1. Ni7AuIn4 in P-6m2, no. 187, at 16 GPa: r²SCAN density of states within about 0.4 eV of the Fermi level 0.561 states/eV per atom
2. In2CuSn3 in P6_3/mmc, no. 194: PBE+SOC (remark: doubtful) density of states within about 0.4 eV of the Fermi level 0.493 states/eV per atom
3. Ba2FeSnO6 in Pmmm, no. 47: r²SCAN density of states within about 0.4 eV of the Fermi level 0.060 states/eV per atom, spin polarisation near the Fermi level 46.01 %, largest spin moment on one atom 3.664 μB
4. V6CN5 in P2/m, no. 10, +2% biaxial strain in the (001) plane: GGA-PBEsol density of states within about 0.4 eV of the Fermi level 0.799 states/eV per atom, energy relative to the unstrained cell 12.23 meV/atom, mean in-plane stress, positive in tension 10.92 GPa
5. TaSnMo2Se8 in P-6m2: r²SCAN density of states within about 0.4 eV of the Fermi level 0.346 states/eV per atom
6. TaWMoP3 in P-6m2, no. 187, P-6m2 order with 0% unlike pairs: r²SCAN density of states within about 0.4 eV of the Fermi level 0.363 states/eV per atom, energy relative to the P3m1 order -12.73 meV/atom
7. KLaCrO4 in I4mm: GGA-PBEsol (remark: doubtful) density of states within about 0.4 eV of the Fermi level 0.457 states/eV per atom, spin polarisation near the Fermi level 97.57 %
8. Ag3Cu3Sn2 in Pm, +1.6% uniaxial strain along [001]: r2SCAN+D3(BJ) density of states within about 0.4 eV of the Fermi level 0.247 states/eV per atom, energy relative to the unstrained cell 0.949 meV/atom, uniaxial stress, positive in tension 1.096 GPa
9. WGeSi in Ibam, +2.4% uniaxial strain along [010], other dimensions held: GGA-PBE density of states within about 0.4 eV of the Fermi level 0.193 states/eV per atom
10. Zr4Nb2CN5 in P-3m1: LDA density of states within about 0.4 eV of the Fermi level 0.283 states/eV per atom
11. Ta2Ti3Si in P6_3/mmc, no. 194: GGA-PBEsol density of states within about 0.4 eV of the Fermi level 1.225 states/eV per atom
12. IrRh2Co9 in P-62m, no. 189, +1.5% biaxial strain in the (0001) plane: GGA-PBE (remark: doubtful: the average over energy may be far from the value at the Fermi level itself, and can even change the other way) density of states within about 0.4 eV of the Fermi level 1.153 states/eV per atom
13. K3TaBi2O9 in P4/mmm, no. 123: GGA-PBEsol (remark: doubtful) density of states within about 0.4 eV of the Fermi level 0.175 states/eV per atom
14. Ta2W4CN5 in P3m1, no. 156: r²SCAN density of states within about 0.4 eV of the Fermi level 0.346 states/eV per atom
15. CaMn2P2 in P-3m1, spins alternating (11-20) planes: GGA-PBE density of states within about 0.4 eV of the Fermi level 0.880 states/eV per atom, largest spin moment on one atom 1.606 μB
16. W2NbCrN4 in P3m1, +1% biaxial strain in the (0001) plane: r²SCAN density of states within about 0.4 eV of the Fermi level 0.484 states/eV per atom, energy relative to the unstrained cell 4.539 meV/atom, mean in-plane stress, positive in tension 7.132 GPa